[r2SCAN-D4//ωB97X-D3(BJ)] the reactant complex of the gas-phase ligand exchange RhCl(CO)2 + AlH(CH3)2 → RhH(CO)2 + Al(CH3)2Cl, singlet (remark: not checked against measurements): 298 K enthalpy referenced to the isolated reactants = -166.7 kJ/mol
[PBE0-D3(BJ)//ωB97X-D3(BJ)] pre-reaction complex of the gas-phase protolysis InF3 + CH3OH → In(CH3O)F2 + HF, singlet spin state (remark: not checked against measurements): 298 K enthalpy referenced to the isolated reactants = -102.6 kJ/mol
[PBE0-D3(BJ)//ωB97X-D3(BJ)] product complex of the gas-phase protolysis Cu(iPr-amd) + HCl → CuCl + HiPr-amd, singlet; HiPr-amd: N,N'-diisopropylacetamidine, iPr-amd: N,N'-diisopropylacetamidinate (remark: not checked against measurements): 298 K enthalpy referenced to the isolated reactants = -279.1 kJ/mol
[PW6B95-D3(BJ)//ωB97X-D3(BJ)] gas-phase complex formed between MoCl5 and Si(OH)2(OSiH3)2 before they react to yield Mo(OSi(OH)(OSiH3)2)Cl4 and HCl, doublet; second reactant: a molecular model of a geminal silanol; surface modeled: silica (remark: not checked against measurements): 298 K enthalpy referenced to the isolated reactants = -75.4 kJ/mol
[r2SCAN-D4//ωB97X-D3(BJ)] pre-reaction complex of the gas-phase protolysis WF6 + (CH3)3CNH2 → W((CH3)3CNH)F5 + HF, singlet spin state (remark: not checked against measurements): 298 K enthalpy referenced to the isolated reactants = -52.7 kJ/mol
[PBE0-D3(BJ)//ωB97X-D3(BJ)] prereaction complex for the ligand exchange ScCl3(g) + SiH(CH3)3(g) → ScHCl2(g) + SiCl(CH3)3(g), singlet spin state (remark: not checked against measurements): 298 K enthalpy referenced to the isolated reactants = -77.0 kJ/mol
[r2SCAN-D4//ωB97X-D3(BJ)] intermediate in the gas-phase ligand-exchange reaction ZrF4 + Al(C2H5)3 → Zr(C2H5)F3 + Al(C2H5)2F, on the singlet surface, new bonds made with the old ones still present (remark: not checked against measurements): 298 K enthalpy referenced to the isolated reactants = -101.6 kJ/mol
[r2SCAN-D4//ωB97X-D3(BJ)] intermediate in the gas-phase ligand-exchange reaction TaI5 + AlH(CH3)2 → TaHI4 + Al(CH3)2I, on the singlet surface, new bonds made with the old ones still present (remark: not checked against measurements): 298 K enthalpy referenced to the isolated reactants = -131.3 kJ/mol
[ωB97M-V//ωB97X-D3(BJ)] product-side complex on the gas-phase ligand-exchange pathway from GaF3 + Al(CH3)2Cl to GaClF2 + Al(CH3)2F, singlet spin state (remark: not checked against measurements): 298 K enthalpy referenced to the isolated reactants = -238.1 kJ/mol
[PW6B95-D3(BJ)//ωB97X-D3(BJ)] the reactant complex of the gas-phase silylation CuCl + Si2Cl6 → Cu(SiCl3) + SiCl4, singlet (remark: not checked against measurements): 298 K enthalpy referenced to the isolated reactants = -82.2 kJ/mol
[PW6B95-D3(BJ)//ωB97X-D3(BJ)] product-side complex on the gas-phase ligand-exchange pathway from TiBr4 + AlCl3 to TiBr3Cl + AlBrCl2, singlet spin state (remark: not checked against measurements): 298 K enthalpy referenced to the isolated reactants = -59.0 kJ/mol
[ωB97M-V//ωB97X-D3(BJ)] intermediate of the gas-phase reaction MoOF4 + HOSiH2OSiH2OH → MoO(OSiH2OSiH2OH)F3 + HF, singlet, whose only reacting bonds are the old H-O and the new H-F, off the path; path: proton relay through the neighboring OH; second reactant: a molecular model of a pair of neighbouring silanols; surface modeled: silica (remark: not checked against measurements): 298 K enthalpy referenced to the isolated reactants = -84.6 kJ/mol
[PBE0-D3(BJ)//ωB97X-D3(BJ)] the reactant complex of the gas-phase ligand exchange InF3 + SiH3N(CH3)2 → In(N(CH3)2)F2 + SiH3F, singlet (remark: not checked against measurements): 298 K enthalpy referenced to the isolated reactants = -132.9 kJ/mol
[r2SCAN-D4//ωB97X-D3(BJ)] reactant complex of the gas-phase reaction Si(CH3)3(N(CH3)2) + cyclo[OSiH2OSiH2OSiH2OSiH2] → Si(CH3)3(OSiH2OSiH2OSiH2OSiH2N(CH3)2), singlet; second reactant: a molecular model of a siloxane ring of four Si; surface modeled: silica (remark: not checked against measurements): 298 K enthalpy referenced to the isolated reactants = -17.6 kJ/mol
[PBE0-D3(BJ)//ωB97X-D3(BJ)] product complex that precedes separation into CH3OH and Si(OSiH3)3(SCH2CH3) in the vapor-phase CH3CH2SH + Si(OCH3)(OSiH3)3 reaction, singlet; second reactant: a molecular model of a methoxy group; surface modeled: silica (remark: not checked against measurements): 298 K enthalpy referenced to the isolated reactants = 19.6 kJ/mol
[PW6B95-D3(BJ)//ωB97X-D3(BJ)] prereaction complex for HF(g) + Si(NH2)4(g) → NH3(g) + SiF(NH2)3(g), singlet; second reactant: a molecular model of an amino group; surface modeled: silicon nitride (remark: not checked against measurements): 298 K enthalpy referenced to the isolated reactants = -48.0 kJ/mol
[PBE0-D3(BJ)//ωB97X-D3(BJ)] reactant complex of the gas-phase ligand exchange Pt(MeCp)(CH3)3 + AlCl3 → Pt(CH3)3Cl + Al(MeCp)Cl2, singlet spin state (remark: not checked against measurements): 298 K enthalpy referenced to the isolated reactants = -78.4 kJ/mol
[PBE0-D3(BJ)//ωB97X-D3(BJ)] prereaction complex for the ligand exchange MoBr4(g) + SiH2Cl2(g) → MoBr3Cl(g) + SiH2BrCl(g), spin multiplicity 3 (remark: not checked against measurements): 298 K enthalpy referenced to the isolated reactants = -10.2 kJ/mol
[ωB97M-V//ωB97X-D3(BJ)] reactant complex of the gas-phase oxygen transfer Ru(dmbd)(CO)2 + N2O → RuO(dmbd)(CO)2 + N2, singlet; dmbd: 2,3-dimethylbutadiene (remark: not checked against measurements): 298 K enthalpy referenced to the isolated reactants = -56.8 kJ/mol
[PW6B95-D3(BJ)//ωB97X-D3(BJ)] pre-reaction complex of the gas-phase protolysis SnCl4 + CH3OH → Sn(CH3O)Cl3 + HCl, singlet spin state (remark: not checked against measurements): 298 K enthalpy referenced to the isolated reactants = -35.5 kJ/mol
[r2SCAN-D4//ωB97X-D3(BJ)] reactant complex of the gas-phase abstraction Co(tmeda)Cl2 + H → Co(CH3N(CH2)CH2CH2N(CH3)CH3)Cl2 + H2, triplet; tmeda: tetramethylethylenediamine (remark: not checked against measurements): 298 K enthalpy referenced to the isolated reactants = -122.3 kJ/mol
[ωB97M-V//ωB97X-D3(BJ)] the product complex of the gas-phase silylation Ta((CH3)3CN)(N(CH3)2)3 + SiH4 → Ta((CH3)3CN)(N(CH3)2)2(SiH3) + HN(CH3)2, singlet (remark: not checked against measurements): 298 K enthalpy referenced to the isolated reactants = 14.4 kJ/mol
[ωB97M-V//ωB97X-D3(BJ)] product complex of the gas-phase reaction Si(OCH3)3(CH2CH2CH3) + Si(OH)(OSiH3)3 → Si(OCH3)2(CH2CH2CH3)(OSi(OSiH3)3) + CH3OH, singlet; second reactant: a molecular model of a lone silanol; surface modeled: silica (remark: not checked against measurements): 298 K enthalpy referenced to the isolated reactants = -70.6 kJ/mol
[PW6B95-D3(BJ)//ωB97X-D3(BJ)] the product complex of the gas-phase silylation Ti(N(CH3)2)2Cl2 + SiH4 → Ti(N(CH3)2)(SiH3)Cl2 + HN(CH3)2, singlet (remark: not checked against measurements): 298 K enthalpy referenced to the isolated reactants = 33.1 kJ/mol
[ωB97M-V//ωB97X-D3(BJ)] product-side complex on the gas-phase ligand-exchange pathway from RuF5 + BH3 to RuHF4 + BH2F, quartet state (remark: not checked against measurements): 298 K enthalpy referenced to the isolated reactants = -256.6 kJ/mol
[r2SCAN-D4//ωB97X-D3(BJ)] the reactant complex of the gas-phase reaction Si(CH3)2(N(CH3)2)2 + C6H5OH → Si(CH3)2(OC6H5)(N(CH3)2) + HN(CH3)2, singlet; second reactant: a molecular model of a phenolic hydroxyl; surface modeled: an oxidised carbon mask, or a resist (remark: not checked against measurements): 298 K enthalpy referenced to the isolated reactants = -41.4 kJ/mol
[ωB97M-V//ωB97X-D3(BJ)] the reactant complex of the gas-phase abstraction Ga(C2H5)3 + OH → Ga(CH3CH)(C2H5)2 + H2O, doublet (remark: not checked against measurements): 298 K enthalpy referenced to the isolated reactants = -190.4 kJ/mol
[PW6B95-D3(BJ)//ωB97X-D3(BJ)] product complex of the gas-phase reaction Zr(N(CH3)2)4 + HOSiH2OSiH2OH → Zr(OSiH2OSiH2OH)(N(CH3)2)3 + HN(CH3)2, singlet; path: proton relay through the neighboring OH; second reactant: a molecular model of a pair of neighbouring silanols; surface modeled: silica (remark: not checked against measurements): 298 K enthalpy referenced to the isolated reactants = -190.6 kJ/mol
[PBE0-D3(BJ)//ωB97X-D3(BJ)] product complex that precedes separation into CH2CH2SH and Si(OH)(OSiH3)3 in the vapor-phase CH3CH2SH + Si(O)(OSiH3)3 reaction, doublet; second reactant: a molecular model of a non-bridging oxygen, which is an Si-O radical; surface modeled: silica (remark: not checked against measurements): 298 K enthalpy referenced to the isolated reactants = -118.7 kJ/mol
[r2SCAN-D4//ωB97X-D3(BJ)] prereactive complex (MoOCl4 + Si(OCH3)(OSiH3)3 → MoO(OSi(OSiH3)3)Cl3 + CH3Cl, gas phase), singlet; second reactant: a molecular model of a methoxy group; surface modeled: silica (remark: not checked against measurements): 298 K enthalpy referenced to the isolated reactants = -52.3 kJ/mol
[PW6B95-D3(BJ)//ωB97X-D3(BJ)] the reactant complex of the gas-phase silylation Cu(iPr-amd) + SiH4 → Cu(SiH3) + HiPr-amd, singlet; HiPr-amd: N,N'-diisopropylacetamidine, iPr-amd: N,N'-diisopropylacetamidinate (remark: not checked against measurements): 298 K enthalpy referenced to the isolated reactants = -89.4 kJ/mol
[PW6B95-D3(BJ)//ωB97X-D3(BJ)] intermediate in the gas-phase ligand-exchange reaction Ga(CH3)3 + AlI3 → Ga(CH3)2I + Al(CH3)I2, on the singlet surface, new bonds made with the old ones still present (remark: not checked against measurements): 298 K enthalpy referenced to the isolated reactants = -93.3 kJ/mol